First-principles data

- monoclinic BiTe2 (space group C2/m, monoclinic), neutral V_Te (site 1 of 4), 36-atom simulation cell, Te-rich chemical potentials: HSE06+D3(BJ) (remark: doubtful: it includes the strain energy of another functional's geometry) E_f 1.69 eV
- Pd2In3 (space group P-3m1), Ti substituting for In (11-fold site), 5.56% Ti: DFT (r2SCAN) mean density of states in a window of roughly ±0.4 eV centred on EF 0.323 states/eV per atom
- tetragonal NbIr (space group P4/mmm, tetragonal), Rh_Nb, 25% Rh doping: rev-vdW-DF2 mean density of states in a window of roughly ±0.4 eV centred on EF 0.588 states/eV per atom
- monoclinic Ca3Pd4Bi2 (space group C2/m, monoclinic), neutral V_Pd (10-fold site), 36-atom simulation cell, with respect to the elemental phases: r2SCAN+SOC (remark: doubtful: it includes the strain energy of another functional's geometry) E_f 0.29 eV
- CaAg2In (space group P63/mmc), (10-10) surface, 4.1 Å film: r2SCAN+D4 (remark: doubtful) mean density of states in a window of roughly ±0.2 eV centred on EF 0.430 states/eV per atom
- orthorhombic Ca4PdN2 (space group Cmcm, orthorhombic): hybrid DFT (HSE06) calculated width of the largest electronic gap close to EF 0.789 eV, calculated highest occupied to lowest unoccupied eigenvalue gap 0.789 eV
- rhombohedral Ru6Pt (space group R-3m, rhombohedral), (11-20)-oriented surface, slab thickness = 6.7 Å: r2SCAN+SOC (remark: doubtful: it includes the strain energy of another functional's geometry) specific surface energy 2.85 J m⁻²
- Au8Ag3In2 (space group Cmmm), (110) surface, 21.0 Å film: TM (remark: doubtful: it includes the strain energy of another functional's geometry) specific surface energy 1.02 J m⁻²
- orthorhombic Sc5Bi (space group Cmmm, orthorhombic), (010)-oriented surface, slab thickness = 20.9 Å: HISS mean density of states in a window of roughly ±0.2 eV centred on EF 1.256 states/eV per atom
- Mg2C3 (space group C2/m), (010) surface, 7.0 Å film: hybrid DFT (HSE06) calculated electronic band gap 2.33 eV
- SrPt2In3 (space group Cmcm), (110) surface, 20.2 Å film: r2SCAN+SOC (remark: doubtful) mean density of states in a window of roughly ±0.2 eV centred on EF 0.380 states/eV per atom
- rhombohedral CuCo3Ni2S8 (space group R3m, rhombohedral), neutral V_Ni (6-fold site), supercell of 28 atoms: hybrid DFT (HSE06) mean density of states in a window of roughly ±0.4 eV centred on EF 0.350 states/eV per atom
- cubic triniobium tin, Bi_Sn, 1/8 substitution: PET-OMAD-S (machine-learned potential) ΔE_sub 0.61 eV
- KAgC2 (space group P4/mmm): DFT (r2SCAN) unit-cell parameter a 4.252 Å, c lattice constant 5.293 Å, crystal density 2.967 g cm⁻³, mean distance to the closest neighbouring atom 1.895 Å, average bond length from K to its 8 closest atoms 3.070 Å
- orthorhombic In6TaVO8 (space group Pmm2, orthorhombic): vdW-DF-C09 directionally averaged hole effective mass (harmonic mean) 0.507 m_0
- orthorhombic MgNiO3 (space group Pnma, orthorhombic), (001)-oriented surface, slab thickness = 4.9 Å: DFT-LDA ionization potential (IP) 6.34 eV
- Ca3Mg3In2Ga, (10-10) slab, roughly 14 angstroms thick, using the ordered phase's crystallographic axes, outermost calcium atoms replaced by barium: DFT (r2SCAN) work function 2.53 eV
- trigonal SrBeAsH (space group P3m1, trigonal), (11-20)-oriented surface, slab thickness = 4.0 Å: MS-B86bl calculated lowest direct band-gap energy E_dir 2.142 eV
- monoclinic MgB2F8 (space group C2/m, monoclinic), neutral V_B, supercell of 33 atoms: r2SCAN+D4 total magnetic moment per cell 1 μ_B, largest on-site spin moment 0.501 μ_B
- tetragonal Na2TlNbO4 (space group I-42m, tetragonal): vdW-DF3-opt1 calculated electronic band gap 3.43 eV
- orthorhombic Ca3Rh (space group Pnma, orthorhombic): DFT (PBEsol) volume 28.3 A^3/atom
- trigonal Pb6S2Se3Te (space group P-3m1, trigonal), neutral V_Se (site 2 of 2), supercell of 36 atoms: HISS calculated width of the largest electronic gap close to EF 0.543 eV, calculated highest occupied to lowest unoccupied eigenvalue gap 0.543 eV
- orthorhombic TiNiCu4Al2 (space group Pmmm, orthorhombic), neutral Ni_Al (next to 2 Al, 8 Cu and 2 Ti), supercell of 32 atoms: r2SCAN+rVV10 mean density of states in a window of roughly ±0.4 eV centred on EF 0.576 states/eV per atom
- CuPtBiS3 (space group P212121), (001) surface, 12.5 Å film: r2SCAN+D3(BJ)-ATM+SOC ionization potential (IP) 5.06 eV